Computed values

Calculations on a two-dimensional structure of monoclinic MoSeS (molybdenum sulfide selenide) (space group No. 12) (2-layer slab) with DFT (LDA) yield an ionisation energy of 5.49 eV.